First-principles data

With HSE06 hybrid DFT, we obtain for interstitial Cr in α-quartz silica in P3_221 (remark: the guest may have taken a host atom's site) a r_min(Cr–O), charge state q = -2 of 1.94 Å. Calculations on Cr replacing Zr in orthorhombic PZO with r2SCAN meta-GGA yield a r_min(Cr–O), charge state q = -4 of 1.96 Å and a Cr off-site displacement, q = -4 of 0.84 Å.